crystal  symmetry  case  functional  surface energy [J/m²]  experiment
alpha-Ti  P63/mmc  (0001) surface  r²SCAN+rVV10  2.41  Ti (P63/mmc): mean surface energy 1.7 J/m²